Calculated properties

Formula & Symmetry & Theory & Remark & ScN–GaN mixing energy (Fm$\bar{3}$m endmembers as reference) [meV atom⁻¹] \\
\hline
ScGa3N4 & Pm-3m & DFT (PBEsol) & - & 79.60 \\
scandium gallium nitride ScGaN$_{2}$ & P4/mmm & DFT (PBE) & doubtful: it includes the strain energy of another functional's geometry & 85.03 \\